DFT-HSE06 run on monoclinic Zr2P2O12Se (space group Pc, no. 7) finished: calculated minimum vertical gap between the valence and conduction bands = 5.49 eV
DFT-r2SCAN run on trigonal GaCo3Fe2 (space group P-3m1, no. 164) finished: mass density = 8.70 g/cc, formation energy ΔEcp relative to the most competing phases = -5 meV/atom, cohesive energy Ec = 4.63 eV per atom, DOS at EF = 0.19 per eV per atom
r²SCAN+rVV10 run on Be2Ho2GeO7 melilite (remark: 4f levels left out) finished: calculated Eg = 5.25 eV
r²SCAN+rVV10 run on pyrochlore calcium pyroantimonate finished: shear modulus μ = 106 GPa, Young's modulus = 262 GPa